Simulation summary

Crystal, Case, Method, Remark, Result
OH-terminated amorphous SiO2 (4.1 OH nm⁻²), "reaction O-H* + AlMe2(OiPr) → O-AlMe(OiPr)* + CH4 (AlMe2(OiPr) = isopropoxodimethylaluminium) at a full inhibitor layer of acetic acid (bound by AcOH + OH* → C2H3O2* + H2O; 3.4 per nm²), 1.45 nm² cell", r2SCAN+rVV10, not checked against measurements; one patch of a glass that a learned potential made; the slab has a lower form, reaction energy (from the separated reactants to the adsorbed products) -2.63 eV
reaction Ru(cymene)* + O* → Ru* + cyclo[C(CH(CH3)2)CH(O)CHC(CH3)CHCH]* on Ru(0001), cymene: p-cymene, optB88-vdW//rev-vdW-DF2, this method puts whole depositions too far uphill, reaction energy (each species adsorbed separately) 1.34 eV